We ran r²SCAN on thallium formate [Pnna, no. 52] and found that its average volume of thallium atoms by Bader partitioning is 32.0 Å^3, its average volume of hydrogen atoms by Bader partitioning is 6.8 Å^3, its average volume of carbon atoms by Bader partitioning is 6.3 Å^3 and its average volume of oxygen atoms by Bader partitioning is 16.4 Å^3.
When Sr2OSe [P21/c, no. 14] is calculated with r2SCAN+rVV10, the hole effective mass at 10° from [10−1] is 0.97 m_e, the hole effective mass along [010] is 1.3 m_e and the hole effective mass at 4° from [101] is 2.6 m_e.
We ran r²SCAN on GdPu2H8 [Immm, no. 71] and found that its density of states at the Fermi level is 0.30 per eV per atom.
When NiAu2Zn [P4/mmm] is calculated with r²SCAN, the volume is 14.7 A^3/atom.